According to transition-state theory on optB88-vdW//r2SCAN+rVV10 (no better than guessing on published processes), the initial uptake of tetrakis(dimethylamido)zirconium with no inhibitor on bare Cu(111) against amorphous Si₃N₄ having 4.3 NH₂ and 4.3 NH sites per nm² (precursor pressure of 10 Pa) (remark: r2SCAN+rVV10 missed its lab check on sticking probabilities; first steps on ideal surfaces, not a film's selectivity; one patch of a glass that a learned potential made; the slab has a lower form; this approach missed its lab check on selectivity; uptake on Cu(111) may be too high) has a log10 of the uptake rate ratio of Cu(111) to Si₃N₄ at 150 °C of 0.1, a log10 of the uptake rate ratio of Cu(111) to Si₃N₄ at 250 °C of 1.4 and a log10 of the uptake rate ratio of Cu(111) to Si₃N₄ at 350 °C of 2.0.